{"formula": "NpPt", "sg": "Cmcm", "case": "+1% (001) biaxial strain", "xc": "DFT-HSE06", "calculated band gap [eV]": 0.00}
{"formula": "PtPd2Te3Se3", "sg": "P3m1", "xc": "MACE-MPA-0 (machine-learned potential)", "K0 [GPa]": 51}